rhombohedral Cd$_2$BiSbO$_6$ (space group R-3) by PBEsol+U+D3(BJ) => total (electronic + ionic) dielectric constant 29
orthorhombic HfNbN (space group Cmmm) by optB86b-vdW => electronic density of states near the Fermi level (within about 0.2 eV) 0.553 states/eV per atom
CaLuLiS3 (space group C2/m) by PBEsol => compression modulus 64 GPa
tetragonal BeCN$_2$ (space group I-4m2) by LDA => electron effective mass m* 0.76 m_e
Ti3Ta2NbFe3Ru3 (space group Cmm2) by optB86b-vdW => electronic density of states near the Fermi level (within about 0.4 eV) 0.733 states/eV per atom, spin polarization near the Fermi level 39.65 %, highest spin moment of any atom 1.071 μ_B
Sr2ScBiO6 (space group R-3) by PBEsol => softest optical mode frequency at q = 0 (negative if unstable) -41.37 cm⁻¹, relative permittivity ε$_r$ (electronic contribution, averaged over directions) 4.913, static refractive index n(0) averaged over directions 2.217, birefringence Δn (n$_e$ − n$_o$) -0.023
orthorhombic Ti$_5$Al (space group Cmmm) by r²SCAN+SOC => electronic density of states near the Fermi level (within about 0.2 eV) 1.183 states/eV per atom
ScHfSn (space group P4/nmm) by SOGGA => electronic density of states near the Fermi level (within about 0.2 eV) 0.690 states/eV per atom
monoclinic K$_2$ThSnS$_4$ (space group P2/m), on the lattice of Rb2ThSnS4 by PBEsol => softest optical mode frequency at q = 0 (negative if unstable) 41.12 cm⁻¹
hexagonal TiNiGa (space group P-62m), -0.5% biaxial strain in the (10-10) plane by PBEsol (remark: without LO-TO splitting) => top zone-centre optical mode 277 cm⁻¹
Ti6Al2O (space group P-3m1) by MACE-MPA-0 (machine-learned potential) (remark: doubtful: the cell is unstable against strain in DFT) => compression modulus 155 GPa
LaRuSi3 (space group Fmm2) by PBEsol => electronic density of states near the Fermi level (within about 0.4 eV) 0.383 states/eV per atom, ω$_{max}$(Γ) of the simulation cell 408.7 cm⁻¹
orthorhombic CsCuCdSe$_2$ (space group Cmme) by PBEsol => total (electronic + ionic) dielectric constant 11
orthorhombic Ta$_6$MoRh (space group Cmmm) by HSE06 => enthalpy of formation -0.2 eV atom⁻¹
tetragonal HfVGa (space group P4/nmm) by r²SCAN => ρ$_0$ × λ (∥ c) 20.51 10⁻¹⁶ Ω m²
cubic Na$_2$OsZnC$_6$N$_6$ (space group Fm-3m) by TASK => electron effective mass m* 1.21 m_e
rhombohedral Cd$_2$HgZnS$_4$ (space group R3m), +3% uniaxial strain along [1-100] by PBEsol => total energy per atom referenced to zero strain 3.521 meV atom⁻¹, uniaxial normal stress (compression negative) 1.645 GPa
cubic LiRuPdIn (space group F-43m) by PBEsol => compression modulus 136 GPa
Mg4SnTe5 (space group Immm) by PET-OMAD-S (machine-learned potential) => compression modulus 47 GPa
tetragonal Ti$_2$VWN$_2$ (space group P4mm) by PBEsol => ρ$_0$ × λ (∥ c) 43.49 10⁻¹⁶ Ω m²
tetragonal KLi$_2$BiS$_4$ (space group I-42m) by HSE06 => compression modulus 25 GPa
rhombohedral Al$_5$P$_3$BiSb (space group R3m), +5.4% shear strain between [1-100] and [0001] by PBEsol => electronic density of states near the Fermi level (within about 0.2 eV) 0.096 states/eV per atom, total energy per atom referenced to zero strain 5.627 meV atom⁻¹, shear component of the stress tensor 1.317 GPa
cubic perovskite CsHgF$_3$ (space group Pm-3m), -3.6% biaxial strain in the (111) plane by GW (G0W0 from PBE) => calculated energy band gap 2.4 eV
Ta3WMo2 (space group P4/mmm) by EAM (force field) => softest optical mode frequency at q = 0 (negative if unstable) 79.91 cm⁻¹